Calculated properties

- clean (0001) facet of Ru, dichlorodimethylsilane adsorbed, cell footprint 1.01 nm², gas pressure set to 10 Pa: transition-state theory on optB88-vdW//r2SCAN+rVV10 (remark: not checked against measurements) base-10 logarithm of the equilibrium fractional coverage of the intact adsorbate at 250 °C, without reactions -5.9
- CHCNH2/Co(0001): optB88-vdW//rev-vdW-DF2 (remark: the same calculation in rev-vdW-DF2 missed its lab check on binding energies) adsorption Gibbs free energy ΔG_ads(T, p) at T = 200 °C and p = 10 Pa, harmonic approximation -1.66 eV, adsorption Gibbs free energy ΔG_ads(T, p) at T = 300 °C and p = 10 Pa, harmonic approximation -1.39 eV, adsorption Gibbs free energy ΔG_ads(T, p) at T = 400 °C and p = 10 Pa, harmonic approximation -1.12 eV
- scission by aqueous OH⁻ of the Ta–N bond in a TaO(OH)2-NHTaO(OH)2 cluster modeling the oxidized surface of tantalum nitride, hydrolysis in 1 M etchant with 3 extra explicit solvent waters: ωB97M-V/C-PCM//B3LYP-D4 (remark: this method missed its lab check; includes the metal's uptake of water; the metal may hold too few waters; forms with a further bridge, which can be much lower, were left out) ΔG(separated reactants → reactant complex) at 25 °C -188.2 kJ/mol, Gibbs free energy of activation for Ta–N bond cleavage at 25 °C relative to the separated reactants -161.7 kJ/mol, relative Gibbs energy of the post-reaction complex (25 °C, separated reactants as zero) -170.0 kJ/mol
- CH2CHC(ads) → CHCHC(ads) + H(ads) on tetragonal MoSi2(110) (Mo/Si termination): rev-vdW-DF2 (remark: this method missed its lab check) energy barrier for the surface reaction from the adsorbed initial state 1.05 eV